{"compound": "4H-carborundum", "system": "defect pair of P on the Si site and an O interstitial defect, 4H polytype, charge +1, on the Si site with 4 C at 1.88 to 1.89 Å and the C site with 4 Si at 1.88 to 1.90 Å, atom: P with 4 C at 1.78 to 1.82 Å, part of the defect", "method": "PBEsol ΔSCF on r²SCAN geometries", "remark": "such values missed their lab check, which had only other elements", "P 2p core-level binding energy shift relative to substitutional P on the Si site in charge state +1 [eV]": -0.18}
{"compound": "gas-phase diatomic PH dissociating to P + H", "method": "ωB97M-V//ωB97X-D3(BJ)", "remark": "not checked against measurements", "bond dissociation energy at 0 K [eV]": 3.10}
{"compound": "amorphous In-Ga-Zn oxide (In:Ga:Zn = 4:1:1)", "system": "O atom (neighbours In at 2.10 Å (which has 5 O), In at 2.12 Å (6 O), In at 2.26 Å (6 O), In at 2.28 Å (5 O); 3.62 Å from the defect) at interstitial H (charge -1; as H on metal; nearest metals Zn at 1.7 Å, In at 2.1 Å, Ga at 2.2 Å, In at 3.2 Å and In at 3.7 Å)", "method": "LAK on r²SCAN geometries", "remark": "such values missed their lab check; a learned potential made the glass; usually not the lowest form at this charge; includes a lasting rearrangement of the glass", "¹⁷O quadrupolar coupling constant C_Q [MHz]": 2.74, "EFG asymmetry parameter η": 0.25}
{"compound": "gas-phase reaction Ca(NEt2)2 → CaH(NEt2) + EtN=CHMe", "method": "ωB97M-V//PBE0-D3(BJ)", "remark": "not checked against measurements", "ΔrH(298 K) [kJ mol⁻¹]": 152.7, "ΔG (298 K, 1 bar) [kJ mol⁻¹]": 95, "ΔG (500 K, 1 bar) [kJ mol⁻¹]": 53, "ΔG (700 K, 1 bar) [kJ mol⁻¹]": 10}
{"compound": "hexagonal WC (tungsten monocarbide)", "space_group": "P-6m2, no. 187", "system": "H at a vacancy trap on the C sublattice", "method": "r²SCAN+rVV10 on rescaled r²SCAN geometries", "remark": "not checked against measurements", "log10 of the vacancy concentration per host atom required to trap 50% of the H at 100 °C": -6.3, "log10 of the vacancy concentration per host atom required to trap 50% of the H at 400 °C": -3.8, "log10 of the vacancy concentration per host atom required to trap 50% of the H at 800 °C": -2.8}
{"compound": "T-phase (P4mm) PbTiO3 (001) layer between two grounded Pt (001) contacts", "system": "17 cation planes thick, ending in TiO2, fcc Pt strained to fit the film, abrupt single-domain model, with Hf in place of all the outermost cations at its top interface", "method": "LDA on r²SCAN+rVV10 geometries", "remark": "not checked against measurements; a band edge may be pinned at the Fermi level; such voltages were far off in lab checks, mostly with the wrong sign", "built-in voltage (Φ_Bn,top − Φ_Bn,bottom)/q at D = 0 [V]": 0.30}
{"compound": "zinc-blende GeSi", "system": "F interstitial defect, ordered approximant, net defect charge -1 e, 1×10²⁶ defects/m³, e-ph scattering omitted", "method": "HSE06 (partly with r²SCAN force constants) + T-matrix and Boltzmann transport", "remark": "the same calculation in r2SCAN missed its lab check on dopants that give free carriers; the real, disordered material conducts heat much less well", "phonon thermal conductivity at 300 K including only the defect's force-constant perturbation and not its mass [W/(m K)]": 96.3}
{"compound": "dissociation of AlHCl2⁻ into AlHCl⁻ and Cl in the gas phase", "method": "ωB97M-V//ωB97X-D3(BJ)", "remark": "not checked against measurements", "0 K dissociation energy [eV]": 4.29}
{"compound": "a-InGaZnO (In:Ga:Zn = 1:3:6)", "system": "O atom (bonded to 4 Zn; 2.92 Å from the defect) at interstitial H (charge -1; as H on metal; nearest metals Zn at 1.6 Å, Zn at 1.7 Å, Ga at 2.3 Å, Zn at 2.9 Å and Zn at 3.0 Å)", "method": "r2SCAN meta-GGA", "remark": "not checked against measurements; a learned potential made the glass; usually not the lowest form at this charge; without the cell's charged background, about 0.2 eV higher per unit of positive charge; with the core hole its sign may differ", "O 1s XPS binding energy shift (initial-state approximation) referenced to the mean of all O sites in the defect-free film [eV]": -0.10, "change in the atom's initial-state O 1s binding energy on introducing the defect [eV]": 0.22}
{"compound": "orthorhombic tungsten monoboride", "method": "r²SCAN + SOC", "remark": "not checked against measurements", "ħ²ω_p² (Drude, E ∥ a) [eV²]": 40.3, "squared Drude plasma frequency (ħω_p)² along b [eV²]": 51.1, "c-axis Drude plasma energy squared [eV²]": 64.7}
{"compound": "metal-insulator-metal stack of monoclinic (010) HfO2 with (001) TiN electrodes", "system": "mean line of the regular N atoms inside the electrode in a stack", "method": "PBEsol on r²SCAN geometries", "remark": "one small model of the interface; the stack has a lower, rebuilt form", "site-to-site standard deviation of the initial-state N 1s binding energy shift [eV]": 0.03}
{"compound": "a-InGaZnO (In:Ga:Zn = 4:2:3)", "system": "O atom (bonded to 2 In and 1 Ga; 3.23 Å from the defect) at an O vacancy holding one H (charge +1; as H on metal; the missing O was bonded to 2 In and 1 Ga; nearest metals Ga at 1.7 Å, In at 2.2 Å, In at 2.3 Å, Zn at 2.7 Å and Zn at 3.5 Å)", "method": "LAK on r²SCAN geometries", "remark": "such values missed their lab check; a learned potential made the glass", "¹⁷O quadrupolar coupling constant C_Q [MHz]": 5.02}
{"compound": "wurtzite gallium(III) nitride", "system": "defect pair of In on the Ga site and a vacancy on the N sublattice, net magnetization 0 μB (q = +3), 1 μB (q = +2)", "method": "HSE06 hybrid DFT", "remark": "such values missed their lab check", "E_rel (q = +3, from the q = +2 geometry) [eV]": 0.74, "Huang–Rhys factor S for relaxation in charge state +3 from the geometry of charge state +2": 40, "ħω_eff, charge state q = +3, along the +3/+2 configuration coordinate [meV]": 16, "E_rel (q = +2, from the q = +3 geometry) [eV]": 0.92, "Huang–Rhys factor S for relaxation in charge state +2 from the geometry of charge state +3": 44, "ħω_eff, charge state q = +2, along the +3/+2 configuration coordinate [meV]": 18}
{"compound": "H3PO4-aided breaking of the Si-Si bond by H2O under aqueous conditions in silicon modeled as the cluster Si(SiH3)(OH)2-SiH3", "system": "3 added explicit waters, c(etchant) = 1 mol/L, associative path instead of the lowest path located", "method": "ωB97M-V/SMD//B3LYP-D4", "remark": "this method missed its lab check", "Gibbs energy of activation at 25 °C taken as the largest increase from the reactants or any preceding minimum [kJ mol⁻¹]": 96.0}
{"compound": "intermediate in the aqueous cleavage of the B-O bond of B(OH)2-OSi(OH)3 (a cluster model of borosilicate glass) by water (helped by NH3)", "system": "3 further explicit waters, etchant at 1 mol/L, associative path; at this point: adduct", "method": "B3LYP-D4/C-PCM", "length of the B–O bond to the leaving group [Å]": 1.463}
{"compound": "a 5-layer stack of BN in Ab Ba Ab Ba Ab stacking", "system": "sites lettered from the bottom, anions in capitals", "method": "DFT-LDA", "remark": "not checked against measurements", "VBM energy with the top-side vacuum level set to zero [eV]": -6.116, "E_CBM − E_vac (top side) [eV]": -2.035}
{"compound": "alpha-aluminium oxide", "space_group": "R-3c, no. 167", "system": "Mn on the Al site, minimum-energy configuration at every charge state", "method": "DD-r²SCAN", "remark": "the supercell may bias an open shell's anisotropy; not checked against measurements", "algebraically smallest eigenvalue of P_ij, the elastic dipole tensor, in the +1 charge state with E_F at the valence-band edge (positive if the crystal expands) [eV]": -0.8, "intermediate principal value of the elastic dipole tensor (positive = expansive) for charge state +1, Fermi level at the VBM [eV]": -0.8, "highest principal component of the elastic dipole tensor, P_max (charge state +1, Fermi level at the valence band maximum, positive for expansion of the host) [eV]": 7.5}
{"compound": "the aqueous conversion of [InF2(OH)(H2O)3] (octahedral, singlet) to [InF2(OH)(H2O)2] (trigonal bipyramidal, singlet)", "system": "balanced by liquid water", "method": "PBE0-D3(BJ)/SMD//B3LYP-D4 with no outer waters", "remark": "not checked against measurements", "ΔG° at 25 °C [kJ mol⁻¹]": 4.4}
{"compound": "neutral K atom interacting with a neutral Au atom in vacuum", "system": "lowest-energy state found, with respect to the isolated atoms", "method": "scalar-relativistic PBE0", "remark": "not checked against measurements", "V(r = 2.2 Å) [eV]": -0.960, "V(r = 2.4 Å) [eV]": -1.859}
{"compound": "Ru(CH2CHCHCH)_ads → Ru_ads + CH2CHCHCH_ads on ruthenium (0001)", "method": "harmonic transition-state theory on optB88-vdW//rev-vdW-DF2", "remark": "the same calculation in rev-vdW-DF2 missed its lab check on barriers", "lg(k_fwd/s⁻¹) at 200 °C": 7.5, "lg(k_fwd/s⁻¹) at 300 °C": 8.4, "lg(k_fwd/s⁻¹) at 400 °C": 9.1, "log10 of the reverse reaction rate per site in s⁻¹ at unit coverages and 300 °C": 6.7}
{"compound": "Ga and Lu co-doped wurtzite AlN (16.7% and 16.7% of cation sites, respectively)", "system": "fully relaxed, single Al32Ga8Lu8N48 SQS, single domain", "method": "r2SCAN meta-GGA", "remark": "the same calculation in r2SCAN+rVV10 missed its lab check", "piezo coefficient d33 [pm/V]": 8.2, "piezo coefficient d31 [pm/V]": -3.3, "piezo coefficient d15 [pm/V]": -3.1, "substrate-clamped piezoelectric response d33,f along c [pm/V]": 5.52}
{"compound": "HfCp(NMe2)3 adsorbed on TiN(111), with a full layer of NH in the places of the next N", "system": "undissociated, 0.68 molecules/nm²", "method": "vdW-DF2", "remark": "not checked against measurements; an idealized termination", "binding energy to the surface (negative if bound) [eV]": -0.72}
{"compound": "elementary step *SiCl2I → *SiCl2 + *I on tetragonal-phase MoSi2(110) with mixed Mo/Si termination", "method": "optB88-vdW//rev-vdW-DF2", "remark": "not checked against measurements", "reaction energy at infinite separation of the adsorbed species [eV]": 0.08}
{"compound": "amorphous In-Ga oxide (In:Ga = 1:1)", "system": "O atom (of a hydroxyl; neighbours Ga at 1.86 Å (which has 4 O), In at 2.14 Å (5 O); H at 1.038 Å; 1.04 Å from the defect) at interstitial H (charge +1; as a hydroxyl; nearest metals Ga at 2.4 Å, In at 2.7 Å, Ga at 2.8 Å, In at 2.9 Å and In at 3.1 Å)", "method": "HSE06 ΔSCF on r²SCAN geometries", "remark": "a learned potential made the glass; includes a lasting rearrangement of the glass; without the cell's charged background, about 0.2 eV higher per unit of positive charge", "E_B(O 1s) − ⟨E_B(O 1s, defect-free film)⟩ [eV]": 1.06}